Relaxed structures from a DFT study of C on As's site at the As core of the Frank partial of vacancy type in GaAs (F-43m)

They can include metastable forms and reference structures, such as a clean host or a free molecule. Learned potentials proposed many of the starting structures, and made any amorphous part.

The defect in the dipole's cell (As307CGa308, net moment 0.3 μB), relaxed in r2SCAN:
616
Lattice="21.3215 -21.2769 -1.8854 20.0624 21.2769 1.9412 0 0 16.0337" pbc="T T T"
Ga 26.294 -11.045 0.029
As 26.293 -8.587 0.033
Ga 28.542 -7.623 0.005
As 33.075 -7.455 0.032
Ga 7.859 -6.638 0.043
As 28.513 -5.214 0.022
Ga 24.009 -4.545 0.041
As 7.912 -4.17 0.032
Ga 30.56 -3.894 0.033
As 35.283 -3.736 0.049
Ga 10.275 -3.612 -0.033
Ga 3.345 -2.963 0.03
As 24.105 -2.111 0.038
Ga 29.547 -1.705 0.034
Ga 26.37 -1.225 0.021
As 3.495 -0.475 0.042
As 37.712 -0.355 0.048
As 19.107 -18.343 0.091
Ga 21.495 -17.579 0.094
As 21.587 -15.116 0.073
Ga 23.948 -14.34 0.061
Ga 16.947 -14.101 0.077
As 23.973 -11.876 0.051
As 17.001 -11.634 0.071
Ga 19.347 -10.946 0.066
Ga 12.428 -10.401 0.078
As 19.377 -8.495 0.063
As 12.443 -7.945 0.09
Ga 21.702 -7.754 0.053
Ga 14.813 -7.385 0.059
Ga 35.279 -6.263 0.051
As 21.707 -5.308 0.053
As 14.845 -4.952 0.061
Ga 17.189 -4.315 0.066
Ga 37.641 -2.853 0.055
As 17.242 -1.894 0.089
Ga 19.56 -1.164 0.067
Ga 12.704 -0.586 0.091
Ga 14.936 2.182 0.241
As 12.588 1.743 0.854
Ga 9.498 7.556 1.779
As 7.373 6.183 1.939
As 9.554 10.022 1.874
Ga 11.714 11.332 1.912
Ga 27.474 -14.294 2.034
As 27.483 -11.791 2.039
Ga 29.7 -10.633 2.006
As 29.764 -8.168 2.03
Ga 25.153 -7.772 2.04
Ga 31.898 -6.801 2.042
As 25.15 -5.32 2.042
Ga 27.41 -4.396 2.025
As 31.891 -4.281 2.041
As 4.502 -3.836 2.032
Ga 6.891 -3.163 2.034
Ga 34.059 -2.94 2.047
As 27.73 -1.965 2.03
Ga 22.998 -1.246 2.046
As 7.174 -0.65 2.024
As 34.067 -0.308 2.04
Ga 4.813 0.317 2.02
Ga 31.876 0.99 2.029
As 22.987 1.18 2.043
Ga 25.295 1.953 2.03
As 4.973 2.818 2.01
As 32.156 3.475 2.021
Ga 7.382 3.608 2.014
Ga 34.541 4.031 2.024
As 25.299 4.36 2.021
As 18.521 4.537 2.042
Ga 27.645 4.928 2.018
Ga 20.809 5.304 2.023
As 34.651 6.519 2.013
As 27.718 7.362 2.004
C 14.069 7.633 1.953
As 20.824 7.742 1.991
Ga 30.098 7.866 2.007
Ga 15.934 8.403 1.957
Ga 23.139 8.479 1.994
As 30.121 10.324 1.999
As 16.262 10.905 1.95
As 23.178 10.922 1.981
Ga 25.518 11.604 1.988
Ga 18.555 11.806 1.963
As 25.557 14.051 1.977
As 18.615 14.281 1.955
Ga 20.954 15.083 1.965
As 21.036 17.55 1.958
As 22.683 -18.406 2.103
Ga 17.939 -17.491 2.094
As 25.128 -15.148 2.069
As 18.064 -15.011 2.082
Ga 20.427 -14.277 2.079
As 20.48 -11.813 2.069
As 13.545 -11.334 2.071
Ga 22.818 -11.047 2.058
Ga 15.899 -10.714 2.075
As 22.841 -8.589 2.055
As 15.921 -8.262 2.075
As 8.955 -7.564 2.054
Ga 18.268 -7.616 2.069
Ga 11.305 -6.959 2.064
As 18.291 -5.177 2.072
As 11.323 -4.475 2.069
Ga 20.608 -4.451 2.06
Ga 13.732 -4.106 2.067
As 20.689 -2.014 2.06
As 13.704 -1.711 2.074
Ga 16.077 -1.055 2.079
Ga 38.952 0.453 2.051
As 16.251 1.338 2.087
Ga 18.519 2.112 2.058
Ga 14.058 5.637 2.09
As 11.653 4.795 2.538
As 12.734 1.514 3.374
As 10.923 6.914 3.626
Ga 13.095 8.208 3.598
As 17.35 7.784 3.924
As 12.936 10.651 3.889
Ga 15.137 11.765 3.925
As 15.153 14.243 3.939
As 17.504 17.595 3.946
As 19.97 20.875 3.948
Ga 26.283 -11.046 4.044
As 26.285 -8.585 4.047
As 12.446 -7.933 4.045
Ga 28.518 -7.592 4.026
As 33.093 -7.51 4.028
As 28.5 -5.192 4.038
Ga 24.014 -4.548 4.05
Ga 30.558 -3.892 4.044
As 35.283 -3.746 4.047
Ga 3.351 -2.959 4.028
Ga 29.545 -1.704 4.024
Ga 26.372 -1.232 4.046
As 3.502 -0.475 4
Ga 1.164 0.397 3.995
As 30.535 0.494 4.039
Ga 35.361 0.513 4.037
As 26.399 1.149 4.044
Ga 21.856 2.023 4.047
Ga 15.018 2.182 3.99
As 8.573 2.627 4.039
As 35.617 3.047 4.032
Ga 3.754 3.651 3.995
As 28.735 4.117 4.042
As 21.909 4.455 4.033
Ga 31.123 4.479 4.037
As 15.138 4.582 4.024
Ga 24.215 5.193 4.039
As 31.208 6.938 4.017
Ga 33.573 7.482 4.02
As 24.259 7.623 3.998
Ga 26.6 8.277 3.986
Ga 19.659 8.579 3.967
As 26.636 10.711 3.985
As 19.731 11.026 3.971
Ga 29.011 11.252 4
Ga 22.057 11.79 3.98
As 22.111 14.247 3.971
Ga 24.464 14.967 3.981
Ga 17.466 15.124 3.952
Ga 19.87 18.397 3.956
As 19.109 -18.344 4.102
Ga 21.497 -17.583 4.107
As 21.586 -15.119 4.087
Ga 23.945 -14.344 4.076
Ga 16.945 -14.106 4.084
As 23.967 -11.879 4.064
As 17.001 -11.639 4.076
Ga 19.348 -10.948 4.074
Ga 12.434 -10.389 4.06
As 19.379 -8.496 4.071
Ga 21.705 -7.756 4.061
Ga 14.811 -7.365 4.085
Ga 7.853 -6.634 4.058
Ga 35.28 -6.279 4.051
As 21.711 -5.31 4.061
As 14.836 -4.928 4.093
Ga 17.186 -4.312 4.077
As 7.898 -4.161 4.062
Ga 37.64 -2.855 4.061
As 24.106 -2.114 4.053
As 17.242 -1.891 4.064
Ga 19.559 -1.158 4.053
Ga 12.706 -0.768 4.131
As 37.71 -0.356 4.053
Ga 8.254 0.125 4.144
As 19.557 1.271 4.087
Ga 17.415 5.363 4.056
Ga 10.266 -3.636 4.175
Ga 11.049 3.138 4.232
As 10.353 -1.218 4.813
Ga 28.614 1.826 4.799
Ga 9.616 7.321 5.749
As 13.971 7.556 5.85
As 9.61 9.864 5.827
As 7.384 6.151 5.891
Ga 11.719 11.249 5.889
Ga 27.52 -14.315 6.042
As 27.5 -11.808 6.035
Ga 29.73 -10.678 5.951
As 29.779 -8.2 6.002
Ga 31.907 -6.818 6.026
Ga 27.41 -4.39 6.046
As 31.898 -4.293 6.042
As 4.469 -3.847 6.041
As 27.749 -1.961 6.047
As 34.127 -0.342 6.049
Ga 4.669 0.342 6.029
Ga 31.936 0.869 6.04
As 22.942 1.169 6.048
Ga 25.221 1.913 6.037
As 4.962 2.823 5.997
As 32.153 3.411 6.03
Ga 7.39 3.607 6.01
Ga 34.527 4.021 6.035
As 25.339 4.343 6.025
Ga 27.669 5.061 6.023
Ga 20.801 5.299 6.037
As 34.648 6.511 6.027
As 27.704 7.459 6.01
As 20.817 7.74 5.974
Ga 30.101 7.885 6.015
Ga 16.238 8.496 5.964
Ga 23.136 8.481 5.991
As 30.128 10.339 6.007
As 23.178 10.922 5.986
As 16.278 10.969 5.95
Ga 25.523 11.584 5.994
Ga 18.579 11.837 5.972
As 25.556 14.038 5.988
As 18.625 14.303 5.961
Ga 20.964 15.094 5.971
As 21.042 17.558 5.961
As 22.697 -18.404 6.114
Ga 17.937 -17.49 6.103
As 25.155 -15.148 6.074
As 18.063 -15.009 6.092
Ga 20.426 -14.276 6.089
As 20.479 -11.811 6.08
As 13.534 -11.313 6.078
Ga 22.817 -11.045 6.069
Ga 15.897 -10.727 6.08
As 22.841 -8.587 6.066
As 15.922 -8.281 6.077
Ga 25.152 -7.768 6.053
As 8.969 -7.571 6.06
Ga 18.266 -7.621 6.076
Ga 11.355 -7.087 6.077
As 25.151 -5.317 6.056
As 18.287 -5.184 6.077
As 11.409 -4.659 6.082
Ga 20.603 -4.456 6.065
Ga 13.744 -4.001 6.099
Ga 6.835 -3.161 6.062
Ga 34.076 -2.961 6.052
As 20.66 -2.022 6.065
As 13.854 -1.556 6.137
Ga 22.973 -1.257 6.053
Ga 16.197 -0.997 6.075
As 6.928 -0.631 6.079
Ga 38.96 0.451 6.059
As 16.035 1.412 6.105
Ga 18.379 2.119 6.074
As 18.505 4.54 6.067
Ga 13.911 5.113 6.051
As 12.119 3.465 6.374
As 10.382 -1.183 7.341
Ga 28.614 1.827 7.273
As 10.718 6.867 7.839
Ga 12.846 8.197 7.897
As 12.886 10.661 7.931
Ga 15.122 11.751 7.948
As 15.146 14.239 7.95
Ga 26.3 -11.048 8.047
Ga 28.548 -7.627 8.023
As 28.516 -5.217 8.04
As 7.913 -4.167 8.047
Ga 10.276 -3.612 7.984
Ga 3.353 -2.954 8.046
Ga 26.368 -1.225 8.038
Ga 8.334 0.212 7.962
Ga 1.163 0.4 8.035
As 30.533 0.493 8.038
As 26.399 1.155 8.032
As 19.561 1.264 8.047
As 8.593 2.823 8.043
As 35.617 3.043 8.039
Ga 3.779 3.653 8.004
As 28.734 4.123 8.011
As 21.918 4.455 8.036
Ga 31.123 4.481 8.018
Ga 24.222 5.194 8.012
As 31.206 6.941 8.019
Ga 33.568 7.496 8.025
As 24.251 7.625 8.003
As 17.438 7.784 7.976
Ga 26.595 8.275 8.028
Ga 19.73 8.584 7.986
As 26.632 10.708 8.01
As 19.744 11.032 7.978
Ga 29.005 11.25 8.009
Ga 22.067 11.793 7.988
As 22.108 14.248 7.979
Ga 24.457 14.96 7.986
Ga 17.464 15.126 7.961
As 17.505 17.598 7.955
Ga 19.878 18.402 7.964
As 19.995 20.881 7.956
As 19.109 -18.342 8.108
Ga 21.498 -17.579 8.111
As 21.595 -15.116 8.091
Ga 23.96 -14.341 8.08
Ga 16.946 -14.101 8.094
As 23.978 -11.877 8.069
As 17.001 -11.634 8.088
Ga 19.347 -10.945 8.083
Ga 12.426 -10.4 8.094
As 26.298 -8.589 8.051
As 19.377 -8.493 8.081
As 12.443 -7.944 8.106
Ga 21.702 -7.754 8.07
As 33.079 -7.469 8.05
Ga 14.812 -7.384 8.076
Ga 7.861 -6.637 8.059
Ga 35.281 -6.271 8.068
As 21.707 -5.308 8.07
As 14.844 -4.951 8.076
Ga 24.008 -4.544 8.058
Ga 17.188 -4.309 8.08
Ga 30.568 -3.905 8.052
As 35.284 -3.742 8.066
Ga 37.641 -2.854 8.072
As 24.104 -2.11 8.055
As 17.238 -1.887 8.096
Ga 29.556 -1.713 8.056
Ga 19.558 -1.165 8.082
Ga 12.702 -0.588 8.108
As 3.499 -0.469 8.058
As 37.711 -0.356 8.066
Ga 35.361 0.509 8.062
Ga 21.859 2.022 8.051
As 15.11 4.542 8.105
Ga 17.389 5.357 8.077
Ga 14.954 2.138 8.223
Ga 10.737 4.362 8.156
As 12.602 1.743 8.88
Ga 9.493 7.566 9.808
As 14.085 7.669 9.946
As 9.541 10.023 9.893
Ga 11.697 11.315 9.931
Ga 29.704 -10.637 10.041
Ga 27.411 -4.396 10.041
As 4.504 -3.833 10.049
As 27.731 -1.965 10.043
As 7.175 -0.65 10.04
Ga 4.815 0.319 10.038
Ga 31.877 0.989 10.045
Ga 25.293 1.955 10.046
As 4.976 2.82 10.028
As 32.156 3.475 10.037
Ga 7.387 3.607 10.035
Ga 34.541 4.03 10.04
As 25.299 4.363 10.037
Ga 27.644 4.929 10.034
Ga 20.823 5.308 10.04
As 7.377 6.183 9.958
As 34.65 6.519 10.03
As 27.711 7.363 10.02
As 20.837 7.746 10.008
Ga 30.093 7.867 10.024
Ga 23.15 8.481 10.011
Ga 16.334 8.583 9.978
As 30.119 10.324 10.016
As 23.182 10.925 9.998
As 16.308 11.026 9.967
Ga 25.521 11.606 10.004
Ga 18.612 11.864 9.98
As 25.559 14.054 9.994
As 18.636 14.322 9.971
Ga 20.975 15.105 9.982
As 21.045 17.565 9.975
As 22.686 -18.406 10.12
Ga 17.939 -17.491 10.11
As 25.14 -15.147 10.091
As 18.065 -15.011 10.097
Ga 20.429 -14.277 10.094
Ga 27.492 -14.295 10.067
As 20.481 -11.812 10.085
As 27.487 -11.792 10.062
As 13.545 -11.333 10.088
Ga 22.82 -11.047 10.074
Ga 15.898 -10.713 10.091
As 22.842 -8.588 10.071
As 15.92 -8.261 10.091
As 29.767 -8.173 10.052
Ga 25.154 -7.772 10.056
As 8.955 -7.564 10.072
Ga 18.267 -7.611 10.085
Ga 11.305 -6.959 10.081
Ga 31.909 -6.822 10.072
As 25.151 -5.321 10.058
As 18.288 -5.171 10.088
As 11.322 -4.475 10.086
Ga 20.607 -4.449 10.076
As 31.898 -4.299 10.061
Ga 13.731 -4.107 10.083
Ga 6.893 -3.163 10.051
Ga 34.061 -2.947 10.066
As 20.687 -2.013 10.077
As 13.706 -1.712 10.09
Ga 22.995 -1.245 10.062
Ga 16.081 -1.058 10.096
As 34.067 -0.312 10.058
Ga 38.953 0.453 10.069
As 22.984 1.183 10.058
As 16.251 1.335 10.106
Ga 18.521 2.1 10.076
As 18.537 4.528 10.058
Ga 13.998 5.275 10.136
As 11.576 4.751 10.556
As 12.748 1.508 11.404
As 10.866 6.882 11.691
As 12.903 10.708 11.949
Ga 28.518 -7.59 12.044
Ga 3.352 -2.959 12.045
Ga 29.546 -1.703 12.03
As 3.504 -0.475 12.017
Ga 1.165 0.397 12.013
Ga 15.04 2.133 12.047
As 35.618 3.047 12.048
Ga 3.759 3.652 12.016
As 31.206 6.939 12.033
Ga 33.572 7.482 12.036
As 24.253 7.626 12.025
As 17.432 7.785 12.004
Ga 12.915 8.274 11.972
Ga 26.596 8.277 12.007
Ga 19.726 8.587 12.017
As 26.635 10.711 12.003
As 19.744 11.036 11.993
Ga 29.01 11.253 12.017
Ga 15.143 11.766 11.978
Ga 22.068 11.797 12
As 15.152 14.245 11.963
As 22.117 14.254 11.989
Ga 24.47 14.97 12
Ga 17.468 15.128 11.974
As 17.504 17.598 11.965
Ga 19.872 18.4 11.974
As 19.971 20.878 11.965
As 19.109 -18.343 12.118
Ga 21.497 -17.583 12.124
As 21.586 -15.119 12.102
Ga 23.946 -14.344 12.093
Ga 16.945 -14.106 12.099
As 23.966 -11.879 12.081
As 17.001 -11.639 12.092
Ga 26.283 -11.045 12.064
Ga 19.348 -10.947 12.089
Ga 12.434 -10.389 12.077
As 26.285 -8.584 12.064
As 19.379 -8.494 12.086
As 12.446 -7.933 12.062
Ga 21.704 -7.755 12.076
As 33.094 -7.512 12.077
Ga 14.811 -7.365 12.101
Ga 7.852 -6.635 12.076
Ga 35.281 -6.279 12.081
As 21.71 -5.309 12.077
As 28.5 -5.191 12.054
As 14.836 -4.928 12.11
Ga 24.013 -4.546 12.064
Ga 17.185 -4.307 12.096
As 7.897 -4.162 12.08
Ga 30.558 -3.89 12.055
As 35.283 -3.746 12.068
Ga 37.64 -2.855 12.081
As 24.106 -2.112 12.067
As 17.24 -1.885 12.089
Ga 19.559 -1.16 12.072
Ga 26.372 -1.23 12.06
Ga 12.707 -0.778 12.149
As 37.71 -0.356 12.071
As 30.535 0.496 12.054
Ga 35.361 0.513 12.053
As 26.399 1.15 12.058
As 19.557 1.269 12.108
Ga 21.856 2.024 12.065
As 8.561 2.615 12.067
As 28.735 4.119 12.058
As 15.167 4.528 12.102
As 21.913 4.457 12.052
Ga 31.123 4.48 12.053
Ga 24.218 5.195 12.057
Ga 17.433 5.354 12.06
Ga 10.266 -3.638 12.193
Ga 8.247 0.115 12.166
Ga 11.034 3.099 12.275
As 10.352 -1.22 12.832
Ga 28.614 1.828 12.814
As 7.392 6.149 13.938
Ga 9.629 7.315 13.85
As 9.614 9.86 13.861
Ga 29.728 -10.676 13.981
As 29.777 -8.196 14.02
Ga 4.667 0.339 14.049
As 4.961 2.821 14.019
As 32.153 3.412 14.046
Ga 7.39 3.602 14.045
As 25.34 4.342 14.044
Ga 27.669 5.062 14.04
As 34.648 6.511 14.042
As 27.704 7.46 14.028
As 20.815 7.74 14.038
Ga 30.101 7.886 14.031
Ga 16.243 8.497 14.008
Ga 23.135 8.481 14.029
As 30.128 10.339 14.024
As 23.178 10.922 14.008
As 16.278 10.971 13.991
Ga 11.722 11.245 13.984
Ga 25.523 11.584 14.014
Ga 18.579 11.838 13.993
As 25.556 14.038 14.007
As 18.625 14.303 13.982
Ga 20.964 15.094 13.989
As 21.042 17.558 13.979
As 22.694 -18.405 14.132
Ga 17.937 -17.49 14.119
As 25.146 -15.149 14.093
As 18.061 -15.009 14.107
Ga 20.423 -14.276 14.103
Ga 27.507 -14.315 14.068
As 20.478 -11.811 14.095
As 27.496 -11.807 14.055
As 13.535 -11.313 14.095
Ga 22.815 -11.045 14.085
Ga 15.897 -10.727 14.096
As 22.84 -8.586 14.082
As 15.922 -8.281 14.094
Ga 25.15 -7.766 14.068
As 8.969 -7.571 14.078
Ga 18.266 -7.621 14.092
Ga 11.355 -7.088 14.094
Ga 31.897 -6.797 14.053
As 25.149 -5.315 14.071
As 18.287 -5.184 14.094
As 11.409 -4.66 14.101
Ga 20.603 -4.456 14.082
Ga 27.408 -4.388 14.061
As 31.892 -4.275 14.06
Ga 13.744 -4.003 14.117
As 4.465 -3.852 14.058
Ga 6.832 -3.166 14.082
Ga 34.075 -2.954 14.07
As 20.661 -2.022 14.084
As 27.749 -1.959 14.061
Ga 22.975 -1.257 14.069
Ga 16.198 -0.999 14.112
As 6.925 -0.636 14.102
As 34.127 -0.338 14.065
Ga 38.961 0.452 14.076
Ga 31.935 0.87 14.056
As 22.943 1.169 14.065
Ga 25.222 1.913 14.053
Ga 18.382 2.118 14.096
Ga 34.527 4.021 14.051
As 18.51 4.539 14.082
Ga 13.911 5.107 14.097
Ga 20.805 5.299 14.057
As 13.976 7.555 14.06
As 13.855 -1.56 14.156
As 16.041 1.409 14.168
As 12.101 3.481 14.408
Ga 28.614 1.829 15.288
As 10.382 -1.184 15.36
As 10.812 6.88 15.902
Ga 8.334 0.215 15.982
As 26.4 1.154 16.049
Ga 3.774 3.651 16.022
As 28.734 4.124 16.028
Ga 31.124 4.481 16.034
Ga 24.221 5.192 16.031
As 31.208 6.941 16.034
Ga 33.569 7.496 16.041
As 24.257 7.622 16.03
Ga 26.599 8.274 16.049
Ga 19.665 8.58 16.037
As 12.924 10.597 15.994
As 26.633 10.707 16.029
As 19.732 11.025 16
Ga 29.005 11.25 16.027
Ga 15.115 11.749 16.002
Ga 22.056 11.786 16.009
As 15.148 14.236 15.974
As 22.102 14.241 15.998
Ga 24.451 14.956 16.005
Ga 17.462 15.121 15.984
As 17.506 17.595 15.974
Ga 19.877 18.4 15.983
As 19.995 20.879 15.973
Ga 1.161 0.398 16.052
As 30.533 0.496 16.054
Ga 35.362 0.512 16.078
As 19.565 1.265 16.069
Ga 21.862 2.02 16.07
As 8.603 2.822 16.068
As 35.617 3.045 16.056
As 21.917 4.453 16.056
Ga 17.382 5.365 16.078
As 17.356 7.789 16.058
Ga 10.746 4.392 16.217
As 15.096 4.591 16.164
Ga 13.076 8.113 16.297
